First-principles data

* Cs adatom on free-standing 1L 1H-WSe<sub>2</sub> with one top-face Se atom exchanged for O, landing site for approach from below: r2SCAN+rVV10 (remark: the spin state depends on the k-mesh) Hirshfeld magnetic moment of Cs 0.00 μ_B, total spin magnetic moment 1 μ_B